r2SCAN predicts that the neutral V_C defect (next to 4 Ta and 2 W) in tantalum tungsten carbide TaWC2 in Pmm2, No. 25 (periodic cell with 32 atoms) has an average nearest-neighbor outward relaxation at the defect site of 0.041 angstrom and a largest host-atom relaxation distance of 0.043 angstrom.
r2SCAN gives a neutral Ge vacancy (site 2 of 5) in SiGe5N8 in Pm (28-atom cell, from the pure elements) (remark: doubtful: it includes the strain energy of another functional's geometry) an E_f of 9.24 eV.
LDA gives L10 NiCu in P4/mmm a unit cell dimension a of 2.436 angstrom and a c-axis length of 3.504 angstrom.
r²SCAN+rVV10 predicts that the (311) intermetallic PdAl2 surface in Fm-3m, No. 225 (8.9 Å slab) has an electron work function of 4.42 eV.
PW91 predicts that the Cd_Li defect (site 2 of 2) in lithium sodium silver sulfide Li2NaAgS2 in P-4m2, No. 115 (site fraction 1/8) has a calculated widest gap in the density of states around EF of 0.523 eV and a calculated occupied-unoccupied gap of 0.000 eV.
PBE predicts that the (110) surface of Li2ScAg2 in C2/m (10.4 Å film) has a mean density of states in a window of roughly ±0.2 eV centred on EF of 0.566 states/eV per atom.
PBE predicts that the neutral In_Ga defect (next to 3 As and 1 Sb) in In3Ga3As4Sb2 in P1, No. 1 (24-atom cell, μi = μi(pure element)) (remark: doubtful: it includes the strain energy of another functional's geometry) has an E_f of 0.28 eV.
PBE+D3(BJ) gives the Ti_Mo defect (site 1 of 3) in molybdenum rhenium selenide Mo3ReSe8 in Pmm2, No. 25 (site fraction 1/6) a mean density of states in a window of roughly ±0.4 eV centred on EF of 0.443 states/eV per atom.
PBEsol predicts that the Pd_Ir defect (next to 8 Ir and 4 Li) in intermetallic LiIr3 in Imm2, No. 44 (with 3.7% palladium) has a mean density of states in a window of roughly ±0.4 eV centred on EF of 0.689 states/eV per atom.
PBE+D4 predicts that the (110) intermetallic CaLaCd2 surface in Fm-3m, No. 225 (5.4 Å slab) (remark: doubtful: it includes the strain energy of another functional's geometry) has a surface formation energy of 0.82 J/m^2.
PBE predicts that a thin film exposing the (111) face of intermetallic ScIr3 (≈9 Å thick, Sc → La substitution at the outermost Sc sites) has an electron work function of 2.70 eV.
vdW-DF-C09 gives the Ga_Ge defect in CaNiGeH in P4/nmm, No. 129 (with 25% gallium) a mean density of states in a window of roughly ±0.4 eV centred on EF of 0.385 states/eV per atom.
HSE06@PBE gives the barium lanthanum zirconium oxide BaLa2ZrO6 in P21/c, No. 14 a calculated bandgap of 3.95 eV.
WC predicts that the nickel cadmium antimonide NiCdSb4 in P21/c, No. 14 has a calculated bandgap of 0.00 eV.
PBEsol predicts that the neutral Ge_Pd defect in Heusler LiPd2Ge (periodic cell with 32 atoms) has an average nearest-neighbor outward relaxation at the defect site of 0.020 angstrom and a largest host-atom relaxation distance of 0.054 angstrom.
PBEsol predicts that CuSiO3 in Cm, No. 8 has a density ρ of 4.776 g/cc, an average nearest-neighbor distance of 1.728 angstrom, a unit cell dimension a of 11.87 angstrom, a lattice constant b of 2.754 angstrom, a c-axis length of 6.212 angstrom and a lattice parameter β (conventional cell) of 106.9 degrees.
HSE06 predicts that the (11-20) GeSi2 surface in P3m1, No. 156 (slab thickness 7.8 Å, H-passivated) has an ionization energy of 5.05 eV.
PET-MAD-S 1.6 (machine-learned potential) gives the zirconium titanium silicide ZrTiSi4 in F222, No. 22 a volume of 15.3 A^3/atom.
r2SCAN predicts that intermetallic Al2Cu in P-3m1, No. 164 has a mean density of states in a window of roughly ±0.2 eV centred on EF of 0.216 states/eV per atom and an average Fermi velocity of 10.76 10⁵ m/s.
PBEsol predicts that CdMgAl3GaO8 in R3m, No. 160 has a CdMgGa4O8–CdMgAl4O8 mixing energy (F-43m endmembers as reference) of 3.498 meV/atom.
LDA predicts that the (11-20) GeSiCSn surface in P3m1, No. 156 (7.4 Å slab) has a CBM depth below vacuum of 4.53 eV.
PBE predicts that the (11-20) Hg3S2Te surface in P3m1, No. 156 (8.8 Å slab) has a CBM depth below vacuum of 4.60 eV.
LDA+U predicts that S substituting for Cl in a sheet of V2Cl3Br3 (16.7% S) (remark: doubtful: the cells may differ in a second way, such as a distortion that only some of them made, so their differences needn't come from the stated change) has an ionization energy of 6.91 eV.
PBE predicts that the (100) Al3As2Sb surface in I-4m2, No. 119 (8.3 Å slab) has a surface formation energy of 0.61 J/m^2.
PET-MAD-S 1.6 (machine-learned potential) gives the Cd_Al defect in Ga2AlAs2Sb in P3m1, No. 156 (site fraction 1/4) a ΔE_sub of 0.81 eV.
PBE gives the (11-20) surface of InGa2SbAs2 in P3m1 (8.6 Å film) an average nearest-neighbor distance of 2.548 angstrom, a slab thickness between the outermost nuclei of 7.207 angstrom and a shortest nearest-neighbor distance of 2.475 angstrom.
r2SCAN predicts that the (110) facet of gallium tin telluride GaSnTe2 in P4/mmm, No. 123 (12.2 Å slab) has a calculated bandgap of 0.00 eV.
PBEsol predicts that the (100) facet of titanium palladium silicide TiPdSi2 in Pmn21, No. 31 (3.9 Å slab) has an average nearest-neighbor distance of 2.455 angstrom, a slab thickness between the outermost nuclei of 2.267 angstrom and a shortest nearest-neighbor distance of 2.421 angstrom.
PBEsol predicts that the (100) surface of Pt2GeSi in Pmma (4.9 Å film) has a surface formation energy of 0.82 J/m^2.
PBEsol+D3 gives the Pb_In defect in In4Sb3As in P-43m, No. 215 (site fraction 1/16) (remark: doubtful: it includes the strain energy of another functional's geometry) a ΔE_sub of 0.74 eV.
PBE+D3(BJ) gives the neutral Al_i defect in zincblende AlP in F-43m, No. 216 (periodic cell with 54 atoms) (remark: doubtful) a total spin magnetic moment of the cell of 0.000 Bohr magnetons and a maximum local spin moment of 0.000 Bohr magnetons.
PET-OMat-S (machine-learned potential) predicts that the P_Si defect (site 4 of 7) in Ge5Si7 in P3m1, No. 156 (site fraction 1/21) has a ΔE_sub of 0.27 eV.